We ran HLE17 on CrAlS3 in Cmc2_1 and found that its directional harmonic mean hole mass ⟨1/mh*⟩⁻¹ is 1.119 m_e and its maximum local spin moment is 3.371 μ_B.
When MgPbSSe in R3m is calculated with GGA-PBEsol, the compression modulus is 63 GPa.
When TiCuAl2 in P4mm is calculated with LAK (remark: doubtful: it includes the strain energy of another functional's geometry), the formation energy is -0.19 eV per atom.
We ran rVV10 on In2Ga2STe3 in Pm (remark: doubtful: the gap is so narrow that the bands may be inverted) and found that its CBM effective mass is 0.31 m_e.
When Na3Ag3Sb2 in R-3m is calculated with vdW-DF2, the Debye temperature from elastic wave velocities is 141.6 K.
We ran r²SCAN on CuMoO4-III ((010)-plane biaxial strain: -1.5%) (remark: not the ground state) and found that its relative change in the (010) interplanar spacing is 1.306 %.
We ran GGA-PBEsol on AlBP2 in R3m (+1% [0001] uniaxial strain) and found that its strain energy Es is 1.260 meV per atom and its σ_uniaxial (tensile > 0) is 2.569 GPa.
When Ga2AlBAs4 in P3m1 is calculated with PET-OMat-S (machine-learned potential), the elastic stiffness coefficient c44 is 38.01 GPa, the Poisson's ratio (Voigt–Reuss–Hill average) is 0.247, the theoretical Vickers hardness (Hv, empirical model) is 6.505 GPa, the longitudinal wave speed cL in a polycrystal is 5.249 km/s, the transverse wave speed cT in a polycrystalline solid is 3.041 km/s and the Debye temperature from elastic wave velocities is 362.8 K.
We ran DFT-LDA on Mn2AlB2 MAB phase in Cmmm and found that its total magnetic moment per atom is 0.13 μB per atom.
When CaAlAsO in P6_3mc is calculated with r²SCAN, the frequency of the lowest Γ-point optical mode (negative values denote imaginary frequencies) is 77.79 cm-1, the directionally averaged lattice thermal conductivity κL at 300 K is 9.629 W m-1 K-1, the in-plane (⊥ c) lattice thermal conductivity at 300 K is 11.02 W m-1 K-1, the c-axis phonon thermal conductivity κph at T = 300 K is 6.855 W m-1 K-1 and the orientation-averaged phonon thermal conductivity at 300 K for isotopically pure material is 9.699 W m-1 K-1.
We ran rVV10 on TiPt2S2Se4 in P3m1 and found that its frequency of the lowest Γ-point optical mode (negative values denote imaginary frequencies) is 26.86 cm-1.
When InGeTe2 in R-3m is calculated with rev-vdW-DF2, the mean atomic volume is 29.5 Å3/atom.